Calculated properties

crystal & symmetry & system & functional & remark & result & experimental value \\
\hline
Sc2TiZnN & P4/mmm & -3% uniaxial strain along [001] & r2SCAN+rVV10 & - & electronic DOS in a window of about ±0.2 eV centered on the Fermi energy 0.498 states/eV per atom & - \\
Ni6BBi2 & Fm-3m & - & DFT (PBEsol) & - & formation energy per atom 0.02 eV/atom & - \\
ordered NiS$_{0.5}$Se$_{0.5}$ & P$\bar{4}$m2 & - & SCAN & - & theoretical band gap 0.00 eV & - \\
Sr3PbO4 & Pm-3m & - & r2SCAN+rVV10 & - & effective mass of electrons 0.34 mₑ & - \\
CoZn$_{2}$Nb & P4/mmm & - & SevenNet-0 (machine-learned potential) & - & G$_{VRH}$ 34.13 GPa; Young's modulus E in the Hill approximation 96.07 GPa; elastic stiffness constant C$_{11}$ 219.9 GPa; elastic stiffness constant C$_{12}$ 174.4 GPa; elastic stiffness constant C$_{13}$ 130.2 GPa; elastic stiffness constant C$_{33}$ 246.2 GPa & - \\
WO3 & Pm-3m & - & DFT-LDA & doubtful & effective mass of electrons 0.23 mₑ & WO3 (P21/c): electron mass = 0.9 m_e (298 K, approximate value) \\
Li4YSc3Te8 & C2/m & - & DFT (PBEsol) & - & formation energy per atom -1.20 eV/atom & - \\
ZrV$_{3}$S$_{3}$Se$_{5}$ & Cm & lattice fixed to that of Hf$_{3}$ZrS$_{3}$Se$_{5}$ & r2SCAN+D3(BJ) & - & net spin moment 0.26 Bohr magnetons per atom & - \\